Simulation summary

HfMoN₂ (112̄0) surface [P6̄m2], thickness t = 8.8 Å
functional: GGA-PBE
vacuum work function: 4.06 eV

Ni₄GeSi (010) surface [Pmn2₁], thickness t = 10.0 Å
functional: r²SCAN
vacuum work function: 4.68 eV

NbS₂ [P6₃mc], free-standing 2D crystal, 3L
functional: GGA-PBEsol
vacuum work function: 5.40 eV

HfAl (112̄0) surface [P6̄m2], thickness t = 10.7 Å
functional: r²SCAN+D3(BJ)-ATM
vacuum work function: 3.27 eV

Ga3NSb2 [I-4m2], (100) surface, 3.9 Å film
functional: RPBE
vacuum work function: 4.05 eV

NbMoSe₄ [Cm], free-standing 2D crystal, 1 layer thick
functional: PBE+D3(BJ)
vacuum work function: 5.45 eV

TiRuO₄ (010) surface [Cmmm], thickness t = 10.0 Å
functional: revPBE
vacuum work function: 5.55 eV

LaAu₃ (0001) surface [P6₃/mmc], thickness t = 4.7 Å
functional: vdW-DF-cx
vacuum work function: 3.91 eV